Simulation summary

When NaAgSb2 (Pna2_1, no. 33) (temperature: 300) is calculated with r²SCAN, the max. principal κL (300 K, BTE, r2SCAN) is 1.10 W m-1 K-1, the r2SCAN-BTE orientationally averaged lattice thermal conductivity at 300 K in the isotopically pure limit is 0.89 W m-1 K-1, the r2SCAN BTE 4ph share of heat-carrying phonon scattering at T = 300 K is 8.1 %, the phonon mean free path at 50% cumulative lattice thermal conductivity at 300 K (BTE, r2SCAN) is 41.0 nm, the lattice contribution to the thermal conductivity along a at 300 K (Boltzmann transport, r2SCAN functional) is 0.76 W m-1 K-1 and the b-axis κl at T = 300 K obtained by solving the BTE with the r²SCAN functional is 0.81 W m-1 K-1.
We ran r2SCAN+U on MgRh2TiO6 (R3, no. 146) and found that its incompressibility is 219 GPa.